Compound & Space group & Functional & Remark & E$_{form}$ [eV atom⁻¹] \\
\hline
Ni$_{2}$CuSn & No. 216 & LDA & doubtful: it includes the strain energy of another functional's geometry & -0.08 \\